First-principles data

TASK on r²SCAN geometries run on F-43m GaAs containing 8.1×10²⁰ cm⁻³ of Cd_Ga defects (3.7% of Ga sites), neutral dopants on a regular lattice, r2SCAN cell of the dopant-free crystal, SOC off (remark: not checked against measurements) finished: shift of the valence band edge on doping (aligned at the host's cores) = 0.163 eV, spectral weight kept by the valence band edge = 88 %, share of the valence band edge on Cd = 4.7 %, shift of the conduction band edge on doping (aligned at the host's cores) = 0.051 eV, spectral weight kept by the conduction band edge = 94 %, share of the conduction band edge on Cd = 0.2 %
transition-state theory on optB88-vdW//r²SCAN+rVV10 run on Cu2O(100) with 5.6×10¹⁴ cm⁻² bridging OH (copper native oxide model), tetrakis(dimethylamido)molybdenum adsorbed, 1.43 nm² supercell, gas pressure 10 Pa (remark: not checked against measurements) finished: log10 of the equilibrium fractional coverage by the intact molecule, ignoring reactions (250 °C) = -3.6
ωB97M-V/SMD//B3LYP-D4 with 12 explicit outer waters run on acid–base equilibrium [RuF(H2O)5]²⁺ ⇌ H⁺ + [RuF(OH)(H2O)4]⁺ in aqueous medium (remark: this method missed its lab check; the method's mean absolute error on like measurements is 1.6 log units) finished: pKa at 25 °C = 3.4, standard Gibbs energy of reaction at 25 °C = 19.6 kJ/mol
PBEsol ΔSCF on r²SCAN+rVV10 geometries run on Ru(0001) with one hcp-bound O atom per four top-layer Ru atoms (2×2 periodicity), C atom (bonded to 3 H and C) of intact adsorbed HexSH, 0.99 nm⁻² coverage (remark: its lab check passed, but had no case like this) finished: core-level C 1s binding energy (from the Fermi level, calibrated to one measured line) = 284.12 eV
one-shot HSE06 on r²SCAN+rVV10 orbitals and geometries run on freestanding rutile-type GeO2 (P42/mnm) nanosheet with (110) faces and a thickness of 4 cation layers, nothing adsorbed on either face (remark: this method missed its lab check; the k-mesh can miss a band edge) finished: ionisation energy (from the bulk band edge, mean of both faces) = 9.43 eV
HSE06 ΔSCF on r²SCAN geometries run on amorphous InGaZnO4, Zn atom (neighbours O at 1.90, 1.97 and 2.03 Å; H at 1.78 Å; nearest metal Zn at 3.01 Å; 1.78 Å from the defect) at an O vacancy holding two H (charge +2; as one H on metal and a hydroxyl; the missing O was bonded to 3 In and 1 Zn; nearest metals In at 1.8 Å, Zn at 2.0 Å, In at 2.4 Å, In at 2.6 Å and Ga at 3.5 Å) (remark: not checked against measurements; a learned potential made the glass; includes a lasting rearrangement of the glass; without the cell's charged background, about 0.2 eV higher per unit of positive charge) finished: core-level Zn 2p binding-energy shift (relative to its element's mean in the defect-free film) = 1.38 eV
DFT (PBEsol) run on P21/c monoclinic phase of ZrO2 with Ti dopants occupying 6.25% of cation sites, epitaxially strained to the (001) plane of the polar phase at +1% biaxial strain, in its own lowest-energy orientation, single Zr30Ti2O64 SQS (remark: not checked against measurements) finished: computed band gap (counting any defect levels) = 3.05 eV
HSE06 hybrid DFT run on an As dangling bond (backed by one Al, one Ga and one In) with added Cl near the interface of Al2O3 on As-terminated In0.5Ga0.5As(001), 0.8 Å into the In0.5Ga0.5As from interface 2, the lower As-terminated (001) face of In0.5Ga0.5As against Al2O3 (remark: one site in one model; the defect moves or rebonds away from this site; the site was built around H, so may be tight; a lower structure may be missing; the passivant doesn't stay bonded at the defect; includes a wider rearrangement of the stack; not checked against measurements) finished: passivation reaction energy (negative if exothermic) exchanging atoms with Cl2 molecules (Fermi level at mid-gap of In0.5Ga0.5As) = -1.15 eV, passivation reaction energy (negative if exothermic) from HCl, releasing 1/2 H2 (Fermi level at mid-gap of In0.5Ga0.5As) = -0.17 eV
r²SCAN+rVV10 run on hydroxylated monoclinic HfO2(-111), with 2.3 terminal OH and 2.3 bridging OH per nm², band of the bend of OH bonded to Hf (one mode per cell) at the reacting site before the step O-H* + ZnEt2 → O-ZnEt* + C2H6, 1.3 nm² cell (remark: not checked against measurements) finished: infrared intensity (per cell, field normal to the surface) = 27 km/mol
r²SCAN+rVV10 run on stepped 4H-SiC(0001) surface with bilayer steps, H-terminated except at the reaction site, reaction SiH4(g) → SiH3* + H* (dissociative adsorption; SiH3 goes to the C atom and H to the Si atom) at an atom of a step's edge and the lower terrace's nearest (bare C and bare Si), 2.62 nm² slab cell finished: Si-C distance at the transition state (a bond that the reaction forms) = 3.15 Å, H-Si distance at the transition state (a bond that the reaction forms) = 2.35 Å, Si-H distance at the transition state (a bond that the reaction breaks) = 1.52 Å, lower bound on the transition state's imaginary frequency = 141 cm-1
harmonic transition-state theory on optB88-vdW//rev-vdW-DF2 run on the reaction CH2OH* → HCHO* + H* on Al-terminated θ-CuAl2(001) (remark: the same calculation in rev-vdW-DF2 missed its lab check on barriers) finished: log10 of the forward rate constant in s⁻¹ (200 °C) = 9.8, log10 of the forward rate constant in s⁻¹ (300 °C) = 10.3, log10 of the forward rate constant in s⁻¹ (400 °C) = 10.6, log10 of the backward rate constant in s⁻¹ (300 °C, per site at unit coverages) = -0.7
RPBE//rev-vdW-DF2 run on HCHO* dissociation into HCO* and H* on the Si-terminated C49-TiSi2(021) surface (a < c < b) (remark: the surface itself rearranges) finished: activation barrier from the adsorbed reactant = 1.14 eV